Simulation summary

r2SCAN predicts that GdLuY2RuBr5 [P1] has a volume of 30.0 Å³/atom. HSE06 gives rhombohedral ordered CaTe0.25Se0.75 [R-3m] a calculated band gap of 2.26 eV. HSE06 gives rhombohedral Bi2Te3 [R-3m] a calculated band gap of 0.86 eV. As measured, it has a band gap of 0.15 eV (tellurobismuthite). r2SCAN gives monoclinic NaTiVO5 [P21/c] (no spin) a volume of 13.0 Å³/atom.